Calculated properties

K7NaNb8O16F16 (P1, #1) by r²SCANh => static k value 14.0